First-principles data

| crystal | symmetry | system | theory | r2SCAN-calculated adsorption energy E_ads for N2 [eV] | r2SCAN-calculated adsorption energy E_ads for NH3 [eV] | r2SCAN adsorption energy difference (N2 minus NH3) [eV] |
|---|---|---|---|---|---|---|
| SrSiN2 | P21/c | (100) surface | DFT-r2SCAN | -0.16 | -0.65 | 0.48 |